First-principles data

Formula & Symmetry & System & Theory & Remark & Result & measured \\
\hline
Ga$_3$Al$_2$NAs$_4$ & #160 & - & MACE-MPA-0 (machine-learned potential) & - & lowest zone-centre optic mode frequency (negative when imaginary) 42.47 1/cm & - \\
TaNbCN & #25 & - & PET-OMat-S (machine-learned potential) & - & lowest zone-centre optic mode frequency (negative when imaginary) 167.8 1/cm & - \\
TiSi3O8 & C2/m & - & DFT-PBE & - & lowest zone-centre optic mode frequency (negative when imaginary) 125.6 1/cm; average high-frequency dielectric constant 4.587; long-wavelength refractive index n$_∞$ averaged over polarisation directions 2.142 & - \\
Cd$_3$Zn$_4$S$_4$Se$_3$ & #160 & - & Stillinger-Weber (force field) & - & lowest zone-centre optic mode frequency (negative when imaginary) 35.41 1/cm & - \\
RbAgI2 & P-3m1 & - & DFT-PBEsol & - & lowest zone-centre optic mode frequency (negative when imaginary) 48.33 1/cm & - \\
ordered Sn$_{0.5}$Si$_{0.5}$O$_2$ & #31 & +1.5% isotropic strain within the (100) plane & DFT-PBEsol & - & lowest zone-centre optic mode frequency (negative when imaginary) 121.5 1/cm; average high-frequency dielectric constant 4.136; long-wavelength refractive index n$_∞$ averaged over polarisation directions 2.034 & - \\
rock salt ZrC & - & +4.5% uniaxial deformation along [001] & DFT (LDA) & - & lowest zone-centre optic mode frequency (negative when imaginary) 321.6 1/cm & - \\
VW$_3$ & #65 & +1.6% isotropic strain within the (010) plane & DFT-r2SCAN & - & lowest zone-centre optic mode frequency (negative when imaginary) 90.39 1/cm & - \\
InC & #194 & - & DFT-PBEsol & - & lowest zone-centre optic mode frequency (negative when imaginary) 61.75 1/cm & - \\
In2GaAlSe6 & P-6m2 & - & revPBE+D3(BJ) & - & lowest zone-centre optic mode frequency (negative when imaginary) -112.1 1/cm & - \\
RuTe2 & Pa-3 & +1% biaxial strain in the (001) plane & PET-OMat-S (machine-learned potential) & - & lowest zone-centre optic mode frequency (negative when imaginary) 89.98 1/cm & - \\
thortveitite-type Mg2As2O7 & C2/m & -0.8% uniaxial strain along [100] & DFT-PBEsol & - & lowest zone-centre optic mode frequency (negative when imaginary) -99.85 1/cm; average high-frequency dielectric constant 3.251; long-wavelength refractive index n$_∞$ averaged over polarisation directions 1.803 & - \\
Ir$_2$Pd & #139 & uniaxial [001] strain of -4.5%, laterally clamped & DFT-PBE & - & lowest zone-centre optic mode frequency (negative when imaginary) 145.3 1/cm & - \\
ordered In$_{0.5}$Sc$_{0.5}$N & #156 & uniaxial [1$\bar{1}$00] strain of +2%, laterally clamped & DFT-PBEsol & - & lowest zone-centre optic mode frequency (negative when imaginary) 123.0 1/cm; average high-frequency dielectric constant 7.065 & - \\
ordered GaP$_{0.5}$Sb$_{0.5}$ & #115 & +1.5% biaxial (001) strain at constant perpendicular cell length & DFT-PBEsol & - & lowest zone-centre optic mode frequency (negative when imaginary) 67.17 1/cm & - \\
LaRu2Ge2 & I4/mmm & -1% biaxial strain in the (110) plane & DFT-PBEsol & - & lowest zone-centre optic mode frequency (negative when imaginary) 109.6 1/cm & - \\
MgGeO$_3$ & #148 & fixed MgSiO$_3$ cell & DFT (LDA) & - & lowest zone-centre optic mode frequency (negative when imaginary) 223.4 1/cm; average high-frequency dielectric constant 3.402; long-wavelength refractive index n$_∞$ averaged over polarisation directions 1.844; birefringence Δn (n$_e$ − n$_o$) -0.056 & unstrained MgGeO3 (phase not stated): refractive index 1.741 (at 589 nm, least principal value) \\
Ir3Pb & Pm-3m & - & DFT-PBEsol & - & lowest zone-centre optic mode frequency (negative when imaginary) 70.34 1/cm & - \\
HfTe2 & P-3m1 & +1.2% uniaxial strain along [0001] & PBE+D3(BJ) & - & lowest zone-centre optic mode frequency (negative when imaginary) 101.8 1/cm & - \\
8H-ZnS & #186 & +1.5% uniaxial deformation along [0001] & DFT-PBE & - & lowest zone-centre optic mode frequency (negative when imaginary) 33.07 1/cm; average high-frequency dielectric constant 5.947; long-wavelength refractive index n$_∞$ averaged over polarisation directions 2.439 & unstrained ZnS (F-43m): refractive index 2.26 (infrared ATR crystal); unstrained ZnS (phase not stated): electronic permittivity 5.13 (square of refractive index) \\
tetragonal AgI & P4/nmm & +1.5% biaxial strain in the (001) plane & PBE+D3(BJ) & - & lowest zone-centre optic mode frequency (negative when imaginary) 27.80 1/cm & - \\
InAl$_2$BP$_4$ & #156 & +1.5% uniaxial deformation along [0001] & PBEsol+D3(BJ) & - & lowest zone-centre optic mode frequency (negative when imaginary) 49.05 1/cm & - \\
ordered W$_{0.25}$Mo$_{0.75}$N & #10 & - & DFT-PBEsol & - & lowest zone-centre optic mode frequency (negative when imaginary) -148.8 1/cm & - \\
MnP-type NiSi & Pnma & +1% biaxial strain in the (001) plane & DFT-PBE & - & lowest zone-centre optic mode frequency (negative when imaginary) 150.2 1/cm & - \\
ScInAlN3 & P-3m1 & - & PET-OMAD-S (machine-learned potential) & - & lowest zone-centre optic mode frequency (negative when imaginary) 85.16 1/cm & - \\
AuCu3-type LaPb$_3$ & - & - & DFT-PBE & - & lowest zone-centre optic mode frequency (negative when imaginary) 55.36 1/cm & - \\
B$_2$NP & #160 & -1% isotropic strain within the (0001) plane & DFT (LDA) & - & lowest zone-centre optic mode frequency (negative when imaginary) 291.5 1/cm & - \\
Mg$_2$OsH$_6$ & #225 & - & DFT-PBEsol & - & lowest zone-centre optic mode frequency (negative when imaginary) 180.6 1/cm & - \\
ordered BaZr$_{0.5}$Ti$_{0.5}$O$_3$ & #99 & -3% biaxial (110) strain at constant perpendicular cell length & rigid-ion Morse (force field) & doubtful & lowest zone-centre optic mode frequency (negative when imaginary) 119.1 1/cm & - \\
B1 HfN & - & +2.25% biaxial (001) strain at constant perpendicular cell length & MACE-MPA-0 (machine-learned potential) & - & lowest zone-centre optic mode frequency (negative when imaginary) 354.9 1/cm & - \\
InBiPBr & - & sheet, +4% biaxial strain in its plane & MACE-MPA-0 (machine-learned potential) & - & lowest zone-centre optic mode frequency (negative when imaginary) 45.64 1/cm & - \\
wurtzite ZnO & #186 & - & rigid-ion Morse (force field) & - & lowest zone-centre optic mode frequency (negative when imaginary) 111.1 1/cm & - \\